DFT results

We ran PBE0-D4//rev-vdW-DF2 on solid Ni(C8H16N3S2)2 (C8H16N3S2 has SMILES CCN(CC)C([S-])=NC(=S)N(C)C) (molecular crystal, space group P21/c, 2 formula units per primitive cell) (remark: the same calculation in rev-vdW-DF2 missed its lab check on differences between like compounds) and found that its static energy of sublimation ΔE_sub, phonons and molecular vibrations excluded is 201.5 kJ mol⁻¹, its subl. enthalpy (298 K, ΔE_static − 2RT approximation) is 196.5 kJ mol⁻¹ and its DFT-D4 dispersion term in the electronic sublimation energy is 204.4 kJ mol⁻¹.
When solid Hf(C7H15N2O)4 (C7H15N2O has SMILES CCN(C)C([O-])=NC(C)C) (molecular crystal, space group P21/c, Z = 4 in the primitive cell) is calculated with rev-vdW-DF2 (remark: this method missed its lab check on differences between like compounds; this functional's sublimation energies depend on the pseudopotentials), the static energy of sublimation ΔE_sub, phonons and molecular vibrations excluded is 185.6 kJ mol⁻¹, the subl. enthalpy (298 K, ΔE_static − 2RT approximation) is 180.7 kJ mol⁻¹, the static sublimation energy without molecular relaxation is 195.9 kJ mol⁻¹ and the monomer relaxation energy E(optimized) − E(crystal geometry) is -10.3 kJ mol⁻¹.
We ran r2SCAN-D4//rev-vdW-DF2 on solid C12H28O4Si (SMILES CC(C)O[Si](OC(C)C)(OC(C)C)OC(C)C) (molecular crystal, space group I41/a, Z = 2 in the primitive cell) (remark: the same calculation in rev-vdW-DF2 missed its lab check on differences between like compounds) and found that its static energy of sublimation ΔE_sub, phonons and molecular vibrations excluded is 95.6 kJ mol⁻¹, its subl. enthalpy (298 K) is 91.1 kJ mol⁻¹ and its DFT-D4 dispersion term in the electronic sublimation energy is 64.7 kJ mol⁻¹.
When solid Zn(C9H16NO2)2 (C9H16NO2 has SMILES CCOC([O-])=CC(C)=NC(C)C) (molecular crystal, space group P21/c, Z = 4 in the primitive cell) is calculated with rev-vdW-DF2 (remark: this method missed its lab check on differences between like compounds; this functional's sublimation energies depend on the pseudopotentials), the static energy of sublimation ΔE_sub, phonons and molecular vibrations excluded is 142.4 kJ mol⁻¹, the subl. enthalpy (298 K, ΔE_static − 2RT approximation) is 137.4 kJ mol⁻¹, the static sublimation energy without molecular relaxation is 149.0 kJ mol⁻¹ and the monomer relaxation energy E(optimized) − E(crystal geometry) is -6.6 kJ mol⁻¹.
We ran r2SCAN+rVV10//rev-vdW-DF2 on solid Ru(C5H7O3)3 (C5H7O3 has SMILES COC(=O)C=C(C)[O-]) (hypothetical molecular crystal built by substitution into the Al analogue's structure, P-1, 2 f.u. per primitive cell) (remark: the same calculation in rev-vdW-DF2 missed its lab check on differences between like compounds) and found that its static energy of sublimation ΔE_sub, phonons and molecular vibrations excluded is 153.0 kJ mol⁻¹ and its subl. enthalpy (298 K, ΔE_static − 2RT approximation) is 148.1 kJ mol⁻¹.
We ran r2SCAN-D4//rev-vdW-DF2 on solid Hf(C12H20N)(C7H7) (C12H20N has SMILES CC(C)(C)c1ccc(C(C)(C)C)[n-]1, C7H7 has SMILES C1=CC=C[CH-]C=C1) (molecular crystal, space group P21/c, 4 formula units per primitive cell, hypothetical packing copied from the Zr analogue) (remark: the same calculation in rev-vdW-DF2 missed its lab check on differences between like compounds) and found that its static energy of sublimation ΔE_sub, phonons and molecular vibrations excluded is 105.4 kJ mol⁻¹, its subl. enthalpy (298 K, ΔE_static − 2RT approximation) is 100.4 kJ mol⁻¹ and its DFT-D4 dispersion term in the electronic sublimation energy is 70.4 kJ mol⁻¹.
When solid Co(C5Me5)(cod) (molecular crystal, space group P21/c, 4 formula units per primitive cell) is calculated with rev-vdW-DF2 (remark: this method missed its lab check on differences between like compounds; this functional's sublimation energies depend on the pseudopotentials), the static energy of sublimation ΔE_sub, phonons and molecular vibrations excluded is 111.0 kJ mol⁻¹, the subl. enthalpy (298 K, ΔE_static − 2RT approximation) is 106.0 kJ mol⁻¹, the static sublimation energy without molecular relaxation is 114.1 kJ mol⁻¹ and the monomer relaxation energy E(optimized) − E(crystal geometry) is -3.1 kJ mol⁻¹.
When the sublimation 1/2 Li2(hmds)2(C4H10O)2(s) → LiC10H28NOSi2(g) (C4H10O has SMILES CCOCC) (molecular crystal, space group P-4n2, Z = 2 in the primitive cell) is calculated with r2SCAN-D4//rev-vdW-DF2 (remark: the same calculation in rev-vdW-DF2 missed its lab check on differences between like compounds), the static energy of sublimation ΔE_sub, phonons and molecular vibrations excluded is 148.9 kJ mol⁻¹ and the subl. enthalpy (298 K, ΔE_static − 2RT approximation) is 143.9 kJ mol⁻¹.
When solid Ba(C13H25N2)2 (C13H25N2 has SMILES CC(=CC(C)=NC(C)(C)C)[N-]C(C)(C)C) (molecular crystal, space group P21/c, Z = 4 in the primitive cell) is calculated with rev-vdW-DF2 (remark: this method missed its lab check on differences between like compounds; this functional's sublimation energies depend on the pseudopotentials), the static energy of sublimation ΔE_sub, phonons and molecular vibrations excluded is 154.8 kJ mol⁻¹, the subl. enthalpy (298 K, ΔE_static − 2RT approximation) is 149.9 kJ mol⁻¹, the static sublimation energy without molecular relaxation is 163.9 kJ mol⁻¹ and the monomer relaxation energy E(optimized) − E(crystal geometry) is -9.0 kJ mol⁻¹.
When solid Ge2H6S (SMILES [GeH3][S][GeH3]) (molecular crystal, space group Pbcn, 8 formula units per primitive cell, hypothetical packing copied from the Si analogue) is calculated with PBE0-D4//rev-vdW-DF2 (remark: the same calculation in rev-vdW-DF2 missed its lab check on differences between like compounds), the static energy of sublimation ΔE_sub, phonons and molecular vibrations excluded is 63.7 kJ mol⁻¹, the subl. enthalpy (298 K) is 58.5 kJ mol⁻¹ and the DFT-D4 dispersion term in the electronic sublimation energy is 58.1 kJ mol⁻¹.
When solid Rh(nbd)(C5H5) (ordered model of a disordered molecular solid, space group C2/c, 8 formula units in the primitive cell, assumed isostructural with the cobalt analog) is calculated with PBE0-D4//rev-vdW-DF2 (remark: the same calculation in rev-vdW-DF2 missed its lab check on differences between like compounds), the static energy of sublimation ΔE_sub, phonons and molecular vibrations excluded is 88.2 kJ mol⁻¹, the subl. enthalpy (298 K, ΔE_static − 2RT approximation) is 83.3 kJ mol⁻¹ and the DFT-D4 dispersion term in the electronic sublimation energy is 97.6 kJ mol⁻¹.
When Ru(acac)3(s) (crystalline molecular solid, P21/c, 4 formula units per primitive unit cell, crystallographic disorder removed in the model) is calculated with PBE0-D4//rev-vdW-DF2 (remark: the same calculation in rev-vdW-DF2 missed its lab check on differences between like compounds), the static energy of sublimation ΔE_sub, phonons and molecular vibrations excluded is 134.5 kJ mol⁻¹, the subl. enthalpy (298 K) is 129.1 kJ mol⁻¹ and the DFT-D4 dispersion term in the electronic sublimation energy is 141.1 kJ mol⁻¹.
When the direct conversion of solid W2Br8S2 into W2Br8S2 vapor (molecular crystal, space group P21/c, Z = 2 in the primitive cell) is calculated with r2SCAN+rVV10//rev-vdW-DF2 (remark: the same calculation in rev-vdW-DF2 missed its lab check on differences between like compounds), the static energy of sublimation ΔE_sub, phonons and molecular vibrations excluded is 163.1 kJ mol⁻¹ and the subl. enthalpy (298 K) is 158.1 kJ mol⁻¹.
When solid Sr(C9H10BN6)2 (C9H10BN6 has SMILES c1cnn([BH-](n2cccn2)n2cccn2)c1) (molecular crystal, space group P21/c, Z = 4 in the primitive cell) is calculated with r2SCAN-D4//rev-vdW-DF2 (remark: the same calculation in rev-vdW-DF2 missed its lab check on differences between like compounds), the static energy of sublimation ΔE_sub, phonons and molecular vibrations excluded is 155.9 kJ mol⁻¹, the subl. enthalpy (298 K, ΔE_static − 2RT approximation) is 150.9 kJ mol⁻¹ and the DFT-D4 dispersion term in the electronic sublimation energy is 101.4 kJ mol⁻¹.
We ran r2SCAN+rVV10//rev-vdW-DF2 on the sublimation 1/2 Ta2(OiPr)8(OMe)2(s) → TaC13H31O5(g) (molecular crystal, space group P-1, Z = 1 in the primitive cell) (remark: the same calculation in rev-vdW-DF2 missed its lab check on differences between like compounds) and found that its static energy of sublimation ΔE_sub, phonons and molecular vibrations excluded is 161.2 kJ mol⁻¹ and its subl. enthalpy (298 K) is 157.0 kJ mol⁻¹.
We ran rev-vdW-DF2 on the transfer of 2 VOF3 units from the solid to the gas phase as V2F6O2 (layered form in space group P21/c, primitive cell containing 4 formula units) (remark: this method missed its lab check on differences between like compounds; the volume may be wrong, to judge by measurements; this functional's sublimation energies depend on the pseudopotentials) and found that its static energy of sublimation ΔE_sub, phonons and molecular vibrations excluded is 80.3 kJ mol⁻¹ and its subl. enthalpy (298 K) is 75.9 kJ mol⁻¹.